Simulation summary

[r2SCAN+rVV10 shifted to the HSE06 gap] SnF₂ in Cc: refractive index at 589 nm (at 39° from a) = 1.91, refractive index at 589 nm (along b) = 1.92, refractive index at 589 nm (at 20° from c) = 2.00
[r²SCAN] La4Rh12B3As in Im-3m: reflectance (450 nm) = 47 %, reflectance (550 nm) = 50 %, reflectance (633 nm) = 54 %, reflectance (650 nm) = 54 %